Calculated properties

MS-B86bl run on trigonal SrGa₂Si₂ (No. 164) finished: calculated band gap = 0.0 eV
WC run on tetragonal ZrCu₆Al (No. 123), with the lattice vectors of ZrNi₆Al finished: density of electronic states g(E) within roughly 0.2 eV on either side of the Fermi level = 0.544 states/eV per atom
SOGGA run on orthorhombic TiVNi₆ (No. 65) finished: density of electronic states g(E) within roughly 0.2 eV on either side of the Fermi level = 0.716 states/eV per atom
PBEsol run on tetragonal CaMgCu (No. 107) finished: intrinsic resistivity at 300 K = 14 μΩ·cm
r2SCAN run on tetragonal scheelite BiVO₄ finished: lowest q = 0 optical phonon frequency ν_opt (minus sign if imaginary) = 55.45 cm-1, one-third of the trace of the high-frequency dielectric tensor = 6.457, direction-averaged n(0) = 2.541, signed birefringence (nε − nω) = -0.200 [experiment: BiVO4 (phase not stated): refractive index = 2.45 (at 670 nm, mean index)]
SCAN run on tetragonal ZrNi₂P₂ (No. 139) (remark: doubtful: it includes the strain energy of another functional's geometry) finished: heat of formation = -0.9 eV atom⁻¹
PBEsol run on tetragonal Ru₄CoAl₅ (No. 123) finished: density of electronic states g(E) within roughly 0.2 eV on either side of the Fermi level = 0.716 states/eV per atom, arithmetic mean of the Voigt and Reuss shear moduli = 113.8 GPa, modulus of elasticity (Hill average) = 290.0 GPa, C11 = 327.5 GPa, C12 = 154.2 GPa, C13 = 154.1 GPa
sX-LDA run on cubic NiSnSb (No. 216) finished: calculated band gap = 0.0 eV